Simulation summary

Compound & Case & Method & Remark & Computed band gap [eV] & measured \\
\hline
InN (indium nitride) & (11-20) biaxial strain, ε = -2.25% & r²SCAN & doubtful: so small a gap may close between the k-points & 0.10 & unstrained InN (P63mc): band gap 0.7 eV (300 K, direct) \\